First-principles data

* InIrO₄ (100) (No. 14), top layer a half-occupied layer of O, then In and, on the other side, top layer a half-occupied layer of O, then O and Ir: DFT (r2SCAN) γ_avg 1.74 J/m², isotropic part of the mean tensile surface stress 0.9 N/m
* Ta₆Mo₅Mn (011) (No. 71), top layer Mn, then Ta and, on the other side, top layer Ta, then Mo, Ta, Mo and Ta: DFT (r2SCAN) γ_avg 3.09 J/m², isotropic part of the mean tensile surface stress 2.3 N/m
* DyAgPb (10-12) (No. 186), top layer Ag, then Pb and, on the other side, top layer Pb, then Dy₂Ag: DFT (r2SCAN) γ_avg 1.02 J/m², isotropic part of the mean tensile surface stress 1.0 N/m
* cubic Laves phase LuAl₂ (111), top layer a half-occupied layer of Lu, then Al and, on the other side, top layer a half-occupied layer of Lu, then 3 Al: DFT (r2SCAN) γ_avg 1.58 J/m², isotropic part of the mean tensile surface stress 1.6 N/m
* BaIn₂Se₄ (011) (No. 70), top layer Se, then 3 Se and, on the other side, top layer 4 Se, then In: r2SCAN+rVV10 γ_avg 0.45 J/m², energy of filled surface states above the top of the valence band 0.25 eV, isotropic part of the mean tensile surface stress 0.4 N/m
* π-phase Mg₃FeAl₉Si₅ (10-11), top layer Si, then Al and, on the other side, top layer Al, then Al and MgSi: DFT (r2SCAN) γ_avg 1.05 J/m², isotropic part of the mean tensile surface stress 0.8 N/m
* SmTl₃ (110) (No. 221), top layer SmTl, then 2 Tl and, on the other side, top layer 2 Tl, then SmTl: DFT (r2SCAN) γ_avg 0.73 J/m², isotropic part of the mean tensile surface stress 1.0 N/m
* Ga₂GeO₄ (010) (No. 40), top layer Ge, then 2 O and, on the other side, top layer 2 Ga, then 3 O: DFT (r2SCAN) γ_avg 0.80 J/m², energy of filled surface states above the top of the valence band 0.12 eV, E_CBM − ESS (lowest unoccupied surface state) 0.76 eV, isotropic part of the mean tensile surface stress -0.1 N/m